We ran r²SCAN on a Ga atom (bonded to 4 O; 3.96 Å from the defect) at an O vacancy holding one H (charge -1; as H on metal; the missing O was bonded to 4 In; nearest metals In at 1.8 Å, In at 2.1 Å, In at 2.5 Å, In at 2.5 Å and Ga at 3.4 Å) in In-Ga-Zn oxide (amorphous, 4:1:1 metal atomic ratio) (remark: not checked against measurements; a learned potential made the glass; it may ionize in a larger cell; metals trap two of the electrons, and in HSE06 such forms are almost never as stable as charge +1; without the cell's charged background, about 0.2 eV higher per unit of positive charge; with the core hole its sign may differ) and found that its initial-state Ga 1s binding energy relative to the average for gallium in the defect-free film is -0.15 eV and its Ga 1s BE shift (initial state only, same atom, defective minus pristine) is -0.03 eV.
When a Ga atom (with a share of the trapped electrons; neighbours O at 1.83, 1.86 and 1.86 Å; nearest metal In at 2.76 Å; 1.73 Å from the defect) at an O vacancy (charge 0; the missing O was bonded to 2 In and 1 Ga; nearest metals In at 1.6 Å, Ga at 1.7 Å, In at 2.2 Å, In at 3.1 Å and Zn at 3.5 Å) in amorphous In-Ga-Zn oxide (In:Ga:Zn = 3:1:1) is calculated with r²SCAN (remark: not checked against measurements; a learned potential made the glass; with the core hole its sign may differ), the initial-state Ga 1s binding energy relative to the average for gallium in the defect-free film is 0.22 eV and the Ga 1s BE shift (initial state only, same atom, defective minus pristine) is 0.40 eV.
We ran r²SCAN on a Ga atom (with a share of the trapped electrons; neighbours O at 1.92, 1.95 and 1.96 Å; H at 2.03 Å; nearest metal Ga at 2.38 Å; 1.36 Å from the defect) at an O vacancy holding one H (charge -1; as H on metal; the missing O was bonded to 3 Ga; nearest metals Ga at 1.4 Å, Ga at 1.9 Å, Ga at 2.0 Å, Ga at 3.2 Å and Ga at 3.5 Å) in amorphous In-Ga oxide (In:Ga = 1:5) (remark: not checked against measurements; a learned potential made the glass; metals trap two of the electrons, and in HSE06 such forms are almost never as stable as charge +1; without the cell's charged background, about 0.2 eV higher per unit of positive charge; with the core hole its sign may differ) and found that its initial-state Ga 1s binding energy relative to the average for gallium in the defect-free film is 0.15 eV and its Ga 1s BE shift (initial state only, same atom, defective minus pristine) is 0.02 eV.
We ran r²SCAN on a Ga atom (bonded to 4 O; 3.43 Å from the defect) at interstitial H (charge -1; as H on metal; nearest metals Ga at 1.6 Å, Ga at 2.1 Å, In at 3.1 Å, Ga at 3.3 Å and Ga at 3.4 Å) in In-Ga-Zn oxide (amorphous, 1:4:1 metal atomic ratio) (remark: not checked against measurements; a learned potential made the glass; usually not the lowest form at this charge; includes a lasting rearrangement of the glass; without the cell's charged background, about 0.2 eV higher per unit of positive charge; with the core hole its sign may differ) and found that its initial-state Ga 1s binding energy relative to the average for gallium in the defect-free film is 0.14 eV and its Ga 1s BE shift (initial state only, same atom, defective minus pristine) is 0.07 eV.
When a Ga atom (neighbours O at 1.83, 1.83 and 1.94 Å; H at 1.60 Å; nearest metal Zn at 2.80 Å; 1.6 Å from the defect) at an O vacancy holding one H (charge +1; as H on metal; the missing O was bonded to 2 Ga and 2 Zn; nearest metals Ga at 2.2 Å, Zn at 2.4 Å, Ga at 2.4 Å, Zn at 2.6 Å and Ga at 3.5 Å) in amorphous Ga-Zn oxide (Ga:Zn = 2:1) is calculated with r²SCAN (remark: not checked against measurements; a learned potential made the glass; without the cell's charged background, about 0.2 eV higher per unit of positive charge; with the core hole its sign may differ), the initial-state Ga 1s binding energy relative to the average for gallium in the defect-free film is 0.18 eV and the Ga 1s BE shift (initial state only, same atom, defective minus pristine) is 0.07 eV.
When a Ga atom (bonded to 4 O and 1 H; to 5 O without the defect; 1.74 Å from the defect) at interstitial H (charge -1; as H on metal; nearest metals Zn at 1.7 Å, Ga at 1.7 Å, Zn at 2.5 Å, Ga at 2.9 Å and Ga at 3.1 Å) in a-Ga-Zn-O (cation ratio Ga:Zn = 5:1) is calculated with r²SCAN (remark: not checked against measurements; a learned potential made the glass; usually not the lowest form at this charge; without the cell's charged background, about 0.2 eV higher per unit of positive charge; with the core hole its sign may differ), the initial-state Ga 1s binding energy relative to the average for gallium in the defect-free film is -0.40 eV and the Ga 1s BE shift (initial state only, same atom, defective minus pristine) is -0.46 eV.
We ran r²SCAN on a Ga atom (bonded to 5 O; 3.78 Å from the defect) at an O vacancy holding two H (charge 0; as two H on metals; the missing O was bonded to 3 Ga; nearest metals Ga at 1.8 Å, Ga at 1.9 Å, Ga at 2.0 Å, Ga at 2.8 Å and Ga at 3.2 Å) in Ga$_2$O$_3$ in the amorphous phase (remark: not checked against measurements; a learned potential made the glass; with the core hole its sign may differ) and found that its initial-state Ga 1s binding energy relative to the average for gallium in the defect-free film is -0.02 eV and its Ga 1s BE shift (initial state only, same atom, defective minus pristine) is -0.04 eV.
We ran r²SCAN on a Ga atom (bonded to 4 O; 2.84 Å from the defect) at an O vacancy (charge 0; the missing O was bonded to 1 Ga and 2 Zn; nearest metals Ga at 1.5 Å, Zn at 1.8 Å, Zn at 2.1 Å, Ga at 2.8 Å and Ga at 3.3 Å) in a-Ga-Zn-O (cation ratio Ga:Zn = 1:1) (remark: not checked against measurements; a learned potential made the glass; with the core hole its sign may differ) and found that its initial-state Ga 1s binding energy relative to the average for gallium in the defect-free film is 0.32 eV and its Ga 1s BE shift (initial state only, same atom, defective minus pristine) is 0.12 eV.
We ran r²SCAN on a Ga atom (bonded to 4 O; 2.46 Å from the defect) at an O vacancy (charge +2; the missing O was bonded to 1 Ga and 3 Zn; nearest metals Zn at 2.0 Å, Zn at 2.1 Å, Zn at 2.1 Å, Ga at 2.5 Å and Zn at 3.2 Å) in In-Ga-Zn oxide (amorphous, 1:3:6 metal atomic ratio) (remark: not checked against measurements; a learned potential made the glass; without the cell's charged background, about 0.2 eV higher per unit of positive charge; with the core hole its sign may differ) and found that its initial-state Ga 1s binding energy relative to the average for gallium in the defect-free film is 0.24 eV and its Ga 1s BE shift (initial state only, same atom, defective minus pristine) is 0.35 eV.
When a Ga atom (bonded to 4 O; 3.13 Å from the defect) at an O vacancy holding one H (charge +1; as H on metal; the missing O was bonded to 3 Ga; nearest metals Ga at 1.6 Å, Ga at 2.8 Å, Ga at 2.9 Å, In at 3.1 Å and Ga at 3.5 Å) in amorphous In-Ga oxide (In:Ga = 1:2) is calculated with r²SCAN (remark: not checked against measurements; a learned potential made the glass; without the cell's charged background, about 0.2 eV higher per unit of positive charge; with the core hole its sign may differ), the initial-state Ga 1s binding energy relative to the average for gallium in the defect-free film is -0.11 eV and the Ga 1s BE shift (initial state only, same atom, defective minus pristine) is -0.03 eV.
When a Ga atom (bonded to 4 O; 3.26 Å from the defect) at an O vacancy holding one H (charge -1; as H on metal; the missing O was bonded to 1 In, 2 Ga and 1 Zn; nearest metals Zn at 1.9 Å, Ga at 1.9 Å, In at 2.5 Å, Ga at 2.9 Å and Ga at 3.1 Å) in InGaZnO$_4$ in the amorphous phase is calculated with r²SCAN (remark: not checked against measurements; a learned potential made the glass; it may ionize in a larger cell; metals trap two of the electrons, and in HSE06 such forms are almost never as stable as charge +1; includes a lasting rearrangement of the glass; without the cell's charged background, about 0.2 eV higher per unit of positive charge; with the core hole its sign may differ), the initial-state Ga 1s binding energy relative to the average for gallium in the defect-free film is 0.27 eV and the Ga 1s BE shift (initial state only, same atom, defective minus pristine) is 0.27 eV.
When a Ga atom (bonded to 4 O; 3.69 Å from the defect) at interstitial H (charge -1; as a hydroxyl; nearest metals Ga at 2.3 Å, In at 2.7 Å, In at 2.8 Å, In at 3.1 Å and Ga at 3.2 Å) in amorphous In-Ga-Zn oxide (In:Ga:Zn = 2:3:1) is calculated with r²SCAN (remark: not checked against measurements; a learned potential made the glass; it may ionize in a larger cell; metals trap two of the electrons, and in HSE06 such forms are almost never as stable as charge +1; without the cell's charged background, about 0.2 eV higher per unit of positive charge; with the core hole its sign may differ), the initial-state Ga 1s binding energy relative to the average for gallium in the defect-free film is 0.11 eV and the Ga 1s BE shift (initial state only, same atom, defective minus pristine) is -0.07 eV.